Simulation summary

1. monoclinic As2Se3 [No. 12], barium-on-arsenic substitution, at the 4i position with 6 Se nearest neighbours at 2.68 Å on average: r2SCAN+rVV10 Q_Bader(Ba), q = +1 1.43 e, Q_Bader(Ba), q = -1 1.38 e